{"formula": "HgZn4STe4", "sg": "R3m", "case": "+1% uniaxial strain along [1-100], other dimensions held", "xc": "GGA-PBEsol", "lowest optical-branch frequency at the BZ center (negative for an imaginary mode) [cm-1]": 20.08}
{"formula": "TaNb3N4", "sg": "Cmm2", "xc": "GGA-PBEsol", "lowest optical-branch frequency at the BZ center (negative for an imaginary mode) [cm-1]": 208.4}